First-principles data

Within r2SCAN, on the structure from r2SCANh, of the electrons alone, at long wavelengths, CdZnAs4 in #22 is found to have an index of refraction computed with r²SCAN of 3.624 and a r2SCAN birefringence of 0.261.

Within r2SCAN, on the structure from r2SCAN+rVV10, of the electrons alone, at long wavelengths, PbMo4Re2Se8 in P-1 is found to have an index of refraction computed with r²SCAN of 3.939 and a r2SCAN birefringence of 0.159.

Within r2SCAN, on the structure from HSE06, of the electrons alone, at long wavelengths, Bi8Zr3Ti5O28 in P1 is found to have an index of refraction computed with r²SCAN of 2.366 and a r2SCAN birefringence of 0.049.

LaSc3C3 in #161 was studied in r2SCAN, on the structure from HSEsol, of the electrons alone, at long wavelengths, where its index of refraction computed with r²SCAN equals 4.214 and its r2SCAN birefringence equals 0.215.

Within r2SCAN, on the structure from HSE06, of the electrons alone, at long wavelengths, orthorhombic bismuth titanate in #41 is found to have an index of refraction computed with r²SCAN of 2.467 and a r2SCAN birefringence of 0.096. As measured, Bi4Ti3O12 (phase not stated) has a refractive index of 2.6725 (at 589 nm).

Within r2SCAN, on the structure from HSEsol, of the electrons alone, at long wavelengths, KCuSn2Te3 in P63mc is found to have an index of refraction computed with r²SCAN of 3.768 and a r2SCAN birefringence of 1.361.

Within r2SCAN, on the structure from r2SCAN, of the electrons alone, at long wavelengths, Ti6Sn7O26 in #15 is found to have an index of refraction computed with r²SCAN of 2.234 and a r2SCAN birefringence of 0.018.

Within r2SCAN, on the structure from HSEsol, of the electrons alone, at long wavelengths, CdZnP4 in #76 is found to have an index of refraction computed with r²SCAN of 3.002 and a r2SCAN birefringence of 0.110.

phosphorus in #36 was studied in r2SCAN, on the structure from HSEsol, of the electrons alone, at long wavelengths, where its index of refraction computed with r²SCAN equals 2.750 and its r2SCAN birefringence equals 0.689. When P (black phosphorus, Cmce) is measured, the size of the birefringence is 0.245 (at 520 nm). When P (white, I-43m) is measured, the refractive index is 2.144 (at 589 nm, 298 K).

Zr4TaN7 in #5 was studied in r2SCAN, on the structure from HSEsol, of the electrons alone, at long wavelengths, where its index of refraction computed with r²SCAN equals 3.355 and its r2SCAN birefringence equals 0.430.

Mg15CdTe32 in R-3 was studied in r2SCAN, on the structure from HSEsol, of the electrons alone, at long wavelengths, where its index of refraction computed with r²SCAN equals 2.989 and its r2SCAN birefringence equals 0.035.